{"formula": "Sc₅As₄S", "sg": "I4/m", "xc": "r²SCAN", "density of states N(E) averaged over approximately E_F ± 0.2 eV [states/eV per atom]": 0.205}
{"formula": "Ca₂SnO₄(100)", "sg": "Pbam", "case": "t_film = 14.3 Å", "xc": "optB88-vdW", "electron affinity [eV]": 3.85}
{"formula": "NbMo₂SSe₅", "sg": "Cm", "case": "atomically thin sheet, 1 layer thick", "xc": "rVV10", "E_f [eV atom⁻¹]": -0.62}
{"formula": "double perovskite Sr₂GdNbO₆", "xc": "PBEsol", "B_0 [GPa]": 142}
{"formula": "Cs₂KCrBr₆(110)", "sg": "Fm-3m", "case": "t_film = 7.9 Å", "xc": "r2SCAN+rVV10", "E_vac − E_VBM [eV]": 6.02}
{"formula": "MnTe2S6", "sg": "C2/m", "case": "sheet, 1 layer", "xc": "r²SCAN", "computed energy band gap [eV]": 0.15}
{"formula": "Ag₄Zn₂Ga₅(110)", "sg": "C2/m", "case": "t_film = 8.7 Å", "xc": "HSE06", "computed energy band gap [eV]": 0.00}
{"formula": "W₄MoS₆Te₄", "case": "Br_S (site 2 of 6) in a sheet, 1/18 substitution", "xc": "r2SCAN+D3(BJ)-ATM", "remark": "doubtful: the run may have ended in a false, metastable or unconverged electronic or spin state", "total spin magnetic moment of the cell [μB]": 0.000, "largest atomic spin magnetic moment [μB]": 0.000}
{"formula": "La3RuTe2", "sg": "I4/mmm", "case": "K substituting for La (6-fold site), 1 in 15", "xc": "WC", "density of states N(E) averaged over approximately E_F ± 0.4 eV [states/eV per atom]": 0.451}
{"formula": "Li2SnI4", "sg": "P-1", "case": "neutral I vacancy (5-fold site), 35-atom cell", "xc": "r²SCAN", "total spin magnetic moment of the cell [μB]": 1, "largest atomic spin magnetic moment [μB]": 0.204}
{"formula": "GaAl₃P₂As₂(11-20)", "sg": "P3m1", "case": "t_film = 7.9 Å", "xc": "HISS", "computed E_g^dir [eV]": 2.668}
{"formula": "MgZnHfO₄", "sg": "Imma", "case": "neutral Zn_Hf, 28 atoms per supercell", "xc": "r²SCAN", "total spin magnetic moment of the cell [μB]": 2, "largest atomic spin magnetic moment [μB]": 0.275}
{"formula": "Al₂Si₂O₇", "case": "(010) slab, ~12 Å thick, indexed on the ordered crystal's axes", "xc": "HSEsol", "E_vac − E_VBM [eV]": 8.82}
{"formula": "YTiPt₆", "sg": "P4/mmm", "case": "neutral Vac_Pt (next to 8 Pt and 4 Ti), 32-atom cell, chemical potentials of the pure elements", "xc": "MS-B86bl", "remark": "doubtful: it includes the strain energy of another functional's geometry", "defect formation enthalpy ΔH_f [eV]": 2.53}
{"formula": "cubic InAs", "sg": "F-43m", "case": "Re_In, x_Re = 12.5%", "xc": "r²SCAN", "remark": "doubtful", "ΔV/V (per-atom volumes) [%]": -2.648}
{"formula": "C15 TiCo₂", "case": "Nb_Ti, 1/8 substitution", "xc": "PBEsol", "density of states N(E) averaged over approximately E_F ± 0.4 eV [states/eV per atom]": 1.408}
{"formula": "K₂LiRhF₆", "sg": "Fm-3m", "xc": "HSE06", "cell volume per atom [A^3/atom]": 13.2}
{"formula": "LaRh₂P₂", "sg": "P4/nmm", "xc": "r²SCAN", "cell volume per atom [A^3/atom]": 17.0}
{"formula": "LaMn₆Sn₄Ge₂(10-11)", "sg": "P6/mmm", "case": "t_film = 12.2 Å", "xc": "LDA", "computed energy band gap [eV]": 0.00}
{"formula": "Ba₃In₂Sn₃", "sg": "Cmcm", "case": "Cd_Sn (9-fold site), x_Cd = 8.33%", "xc": "r2SCAN+SOC", "density of states N(E) averaged over approximately E_F ± 0.4 eV [states/eV per atom]": 0.368}
{"formula": "Mg₂RuFeO₆", "sg": "R3", "xc": "AM05+U", "remark": "doubtful: the moment doesn't fit the electron count, so bands are partly filled on this k-mesh", "largest atomic spin magnetic moment [μB]": 4.138}
{"formula": "TaS₂", "sg": "R-3m", "case": "Au_Ta, 1/8 substitution", "xc": "rVV10", "energy of substitution [eV]": 4.07}
{"formula": "Pu₂Ni₂Sn(100)", "sg": "P4/mbm", "case": "t_film = 3.5 Å", "xc": "PBEsol", "remark": "not the ground state", "average distance from each atom to its closest neighbor [Å]": 2.484, "extent of the slab's atomic coordinates along the surface normal [Å]": 2.584, "shortest interatomic contact [Å]": 2.343}
{"formula": "Y₃IrRhPtZn₃", "sg": "P3", "case": "neutral Vac_Y, 27-atom cell, chemical potentials of the pure elements", "xc": "r2SCAN+SOC", "remark": "doubtful: it includes the strain energy of another functional's geometry", "defect formation enthalpy ΔH_f [eV]": 3.89}
{"formula": "UPd₂Ge₂", "sg": "I4/mmm", "xc": "HSE06", "remark": "not the ground state", "net spin moment [Bohr magnetons per atom]": 0.57}
{"formula": "CoSbP", "sg": "P2₁/c", "xc": "r²SCAN", "computed energy band gap [eV]": 0.17}
{"formula": "PdCu₈", "case": "(100) slab, ~12 Å slab cut parallel to {110} of the cubic parent structure, with Ag occupying the outermost Cu sites", "xc": "HSE06", "remark": "doubtful", "density of states N(E) averaged over approximately E_F ± 0.2 eV [states/eV per atom]": 0.215}
{"formula": "Sc₃InAl₄N₈", "sg": "Cm", "case": "neutral Vac_Al (site 2 of 4), 32-atom cell, chemical potentials of the pure elements", "xc": "PET-OMat-S (machine-learned potential)", "defect formation enthalpy ΔH_f [eV]": 7.16}
{"formula": "Ba₂AuCu(110)", "sg": "Fm-3m", "case": "t_film = 5.5 Å", "xc": "PBEsol", "surface formation energy [J/m2]": 0.43}
{"formula": "Ca₁₂SnSi₃O₄", "sg": "Im-3m", "xc": "MACE-MPA-0 (machine-learned potential)", "Θ_D (elastic) [K]": 431.5}
{"formula": "Ga₂AlN₃", "sg": "Pm", "case": "Mg_Al (site 2 of 2), 1/8 substitution", "xc": "LDA", "remark": "doubtful", "total spin magnetic moment of the cell [μB]": 0.290, "largest atomic spin magnetic moment [μB]": 0.063}
{"formula": "Pt(10-11)", "sg": "P6₃/mmc", "case": "t_film = 8.6 Å", "xc": "vdW-DF", "work function Φ [eV]": 5.61, "lab value": "Pt (Fm-3m): work function = 5.4 eV"}